DFT results

Task: estimate the PET-OMat-S (machine-learned potential) result for Zn substituting for Al in InAlS2 [Ima2] (1 in 8).
Answer: ΔE$_{sub}$ 1.3 eV

Task: estimate the DFT (r2SCAN) result for the Ga$_\text{Al}$ defect (4-fold site) in tetragonal CaAgAl$_6$ [P4/mmm] (on 1 of 24 sublattice sites).
Answer: ΔE$_{sub}$ 0.0 eV

Task: estimate the HSE12 result for the Ga$_\text{In}^{0}$ defect in monoclinic ordered In$_{0.4}$Ga$_{0.6}$P [C2] (calculated in a cell of 30 atoms).
Answer: calculated largest eigenvalue gap in the neighborhood of the Fermi level 2.365 eV and calculated gap between the highest occupied and lowest unoccupied levels 2.365 eV
In experiments on In0.4Ga0.6P (alloy, F-43m), the band gap is 1.85 eV (approximate, 30-35 nm film made by In ion implantation into GaP(111) and annealing).

Q: What does r²SCAN+rVV10 give for the Pb$_\text{Ga}$ defect (site 1 of 2) in rhombohedral In$_3$Ga$_2$AlN$_6$ [R3] (on 1 of 4 sublattice sites)?
A: The M$_{tot}$ per cell is 0.906 μ_B and the largest local magnetic moment (spin contribution) is 0.192 μ_B.